First-principles data

Q: What does HSE06 + one-dimensional multiphonon theory give for the point defect Auᵢ in 4H-SiC (net spin moment: 1 μB for charge +2, 0 μB for charge +1, metastable defect configuration for charge +1) (remark: from an extrapolated curve; depends on where the coupling is taken; such values missed their lab check badly, and real capture can be far faster)?
A: The σp (direct multiphonon, 300 K, q = +1) is 1.3e-17 cm², the σp (direct multiphonon, 150 K, q = +1) is 1.9e-18 cm², the σp (direct multiphonon, 450 K, q = +1) is 3e-17 cm², the hole trapping coefficient at room temperature via direct multiphonon emission, trap charge state +1 prior to capture is 1.2e-10 cm³/s and the activation energy of the hole capture cross section near 300 K for charge state +1 is 0.06 eV.

Task: estimate the HISS + one-dimensional multiphonon theory with HSE06 coupling result for the point defect Se(O) in monoclinic HfO₂ (space group #14) (at the O site with 4 Hf neighbors (average distance 2.20 Å), spin moment 0 μB in the +4 charge state and 1 μB in the +3 charge state, with the +3 charge state in a metastable structure) (remark: it has rearranged away from the named sites; one charge is never the lowest (negative U); an unsure charge correction; the host also self-traps holes; the repulsion is overstated; depends on where the coupling is taken; such values missed their lab check badly, and real capture can be far faster).
Answer: σp (direct multiphonon, 300 K, q = +3) 1.5e-23 cm²

Q: What does r²SCAN + one-dimensional multiphonon theory with HSE06 coupling give for the point defect Nb(Ga) in wurtzite GaN (space group #186) (spin magnetic moments of 1 and 2 μB in charge states +1 and 0, respectively) (remark: one charge would lose its carrier to a band; other routes probably dominate; such values missed their lab check badly, and real capture can be far faster)?
A: The electron-capture cross section of the +1 charge state at room temperature, direct multiphonon process is 3.3e-20 cm².

Q: What does HISS + one-dimensional multiphonon theory with HSE06 coupling give for As on N's site in beta-Si3N4 (space group P63/m) (on the N site with 3 Si neighbours at a mean 1.74 Å, net spin 1 μB at charge -3 and 0 μB at charge -4) (remark: it has rearranged away from the named sites; one charge is never the lowest (negative U); an unsure charge correction; the repulsion is overstated; such values missed their lab check badly, and real capture can be far faster)?
A: The electron-capture cross section of the -3 charge state at room temperature, direct multiphonon process is 6.1e-21 cm².

Task: estimate the HSE06 + one-dimensional multiphonon theory result for N on O's site in InGaZnO4 (space group P2/m) (with its cations ordered, on the O site with 3 In + 1 Zn neighbours at a mean 2.12 Å, net spin 0 μB at charge +5 and 1 μB at charge +4) (remark: it has rearranged away from the named sites; an unsure charge correction; from an extrapolated curve; other routes probably dominate; depends on where the coupling is taken; such values missed their lab check badly, and real capture can be far faster).
Answer: electron-capture cross section of the +5 charge state at room temperature, direct multiphonon process 2.9e-17 cm², electron-capture cross section of the +5 charge state at 150 K, direct multiphonon process 5.9e-18 cm², electron-capture cross section of the +5 charge state at 450 K, direct multiphonon process 9.2e-17 cm², Cn (300 K, direct multiphonon capture, defect charge q = +5 before capture) 6.7e-10 cm³/s and activation energy of the electron capture cross-section near 300 K, charge state +5 0.08 eV